DFT results

Task: estimate the optB88-vdW result for Mg14YMn (P-6m2).
Answer: density of electronic states g(E) within roughly 0.4 eV on either side of the Fermi level 0.575 states/eV per atom, degree of spin polarisation around E_F -18.92 % and highest spin moment of any atom 3.711 μB

Task: estimate the AM05 result for Br substituting for Sn in alpha-Sn (Fd-3m) (1 in 32).
Answer: density of electronic states g(E) within roughly 0.4 eV on either side of the Fermi level 0.181 states/eV per atom

Q: What does r²SCAN give for a neutral Sb antisite on the Ta site in Ti₂TaSb (P4₂/mmc) (32-atom cell)?
A: The density of electronic states g(E) within roughly 0.4 eV on either side of the Fermi level is 1.009 states/eV per atom.

Q: What does LDA give for a neutral Al antisite on the Zr site (14-fold site) in Zr₆FeAl₂ (P6̄2m) (27-atom cell)?
A: The density of electronic states g(E) within roughly 0.4 eV on either side of the Fermi level is 1.004 states/eV per atom.

Task: estimate the AM05 result for Ge incorporated on the Si sublattice (6-fold site) in ZrNi₆Si₄ (P6̄m2) (12.5% Ge) (remark: doubtful: the average over energy may be far from the value at the Fermi level itself, and can even change the other way).
Answer: density of electronic states g(E) within roughly 0.4 eV on either side of the Fermi level 0.508 states/eV per atom

Task: estimate the HISS result for C incorporated on the O sublattice (site 3 of 4) in SrLaTi₂O₆ (Pmn2₁) (1 in 24).
Answer: density of electronic states g(E) within roughly 0.4 eV on either side of the Fermi level 0.167 states/eV per atom

Task: estimate the r²SCAN result for a neutral C vacancy (next to 1 Cr and 5 Ti) in CrTi3C2N2 (P4mm) (32-atom cell).
Answer: density of electronic states g(E) within roughly 0.4 eV on either side of the Fermi level 0.274 states/eV per atom, degree of spin polarisation around E_F -13.42 %, total magnetic moment per cell 0.132 μB and highest spin moment of any atom 2.441 μB

Q: What does LDA give for Zn incorporated on the Fe sublattice in fct iron platinum (6.25% Zn)?
A: The density of electronic states g(E) within roughly 0.4 eV on either side of the Fermi level is 0.912 states/eV per atom, the degree of spin polarisation around E_F is -35.35 %, the total magnetic moment per cell is 48.45 μB and the highest spin moment of any atom is 2.874 μB.

Task: estimate the TM result for vanadium incorporated on the Ir sublattice in rutile iridium(IV) oxide (1 in 8) (remark: doubtful: the run may have ended in a false, metastable or unconverged electronic or spin state).
Answer: density of electronic states g(E) within roughly 0.4 eV on either side of the Fermi level 0.510 states/eV per atom, total magnetic moment per cell 0.001 μB and highest spin moment of any atom 0.001 μB

Q: What does HISS give for Ti₄Cu₄Al₂₃Ga (Fmmm)?
A: The density of electronic states g(E) within roughly 0.4 eV on either side of the Fermi level is 0.232 states/eV per atom.

Q: What does r²SCAN give for Fe substituting for Cu in CuAl2O4 (Fd-3m) (1 in 4)?
A: The density of electronic states g(E) within roughly 0.4 eV on either side of the Fermi level is 0.275 states/eV per atom, the degree of spin polarisation around E_F is -93.93 %, the total magnetic moment per cell is 7 μB and the highest spin moment of any atom is 3.890 μB.

Task: estimate the PBEsol result for a neutral Si antisite on the C site in Sn₂Si₅C (Pm) (32-atom cell).
Answer: density of electronic states g(E) within roughly 0.4 eV on either side of the Fermi level 0.269 states/eV per atom

Q: What does HSE03 give for RuPdAs (F4̄3m)?
A: The density of electronic states g(E) within roughly 0.4 eV on either side of the Fermi level is 0.392 states/eV per atom.

Q: What does MS-B86bl give for HfTaFe₄ (F4̄3m)?
A: The density of electronic states g(E) within roughly 0.4 eV on either side of the Fermi level is 0.769 states/eV per atom, the degree of spin polarisation around E_F is -23.68 % and the highest spin moment of any atom is 1.979 μB.

Task: estimate the r2SCAN+SOC result for a neutral Te antisite on the Ti site in ZrTiAs₂Te₂ (Imm2) (30-atom cell).
Answer: density of electronic states g(E) within roughly 0.4 eV on either side of the Fermi level 0.281 states/eV per atom

Q: What does WC give for Ni₂In₃ (P3̄m1)?
A: The density of electronic states g(E) within roughly 0.4 eV on either side of the Fermi level is 0.354 states/eV per atom.

Q: What does r²SCAN give for VNbO₄ (Pmma)?
A: The density of electronic states g(E) within roughly 0.4 eV on either side of the Fermi level is 0.340 states/eV per atom, the degree of spin polarisation around E_F is 64.23 % and the highest spin moment of any atom is 1.248 μB.

Q: What does r²SCAN give for Ti6CoGa2 (P-62m)?
A: The density of electronic states g(E) within roughly 0.4 eV on either side of the Fermi level is 1.104 states/eV per atom.

Task: estimate the N12 result for La₂Pt₃NiGa₄ (P4̄m2).
Answer: density of electronic states g(E) within roughly 0.4 eV on either side of the Fermi level 0.718 states/eV per atom

Task: estimate the r²SCAN result for CaRuFeP2 (I-4m2).
Answer: density of electronic states g(E) within roughly 0.4 eV on either side of the Fermi level 0.403 states/eV per atom

Q: What does LDA give for Hf₆PtGe₂ (P31m)?
A: The density of electronic states g(E) within roughly 0.4 eV on either side of the Fermi level is 0.897 states/eV per atom.

Q: What does LDA give for Hg substituting for Ga in Ba2RuIrGa6 (Fm-3m) (1 in 24)?
A: The density of electronic states g(E) within roughly 0.4 eV on either side of the Fermi level is 0.394 states/eV per atom.

Q: What does HSE12 give for Nb incorporated on the vanadium sublattice (site 3 of 3) in V₃WAl₂C₂ (P3m1) (1 in 12)?
A: The density of electronic states g(E) within roughly 0.4 eV on either side of the Fermi level is 0.380 states/eV per atom.

Task: estimate the optB86b-vdW result for Pt substituting for Al (site 4 of 5) in TiAl3 (I4/mmm) (8.33% Pt).
Answer: density of electronic states g(E) within roughly 0.4 eV on either side of the Fermi level 0.529 states/eV per atom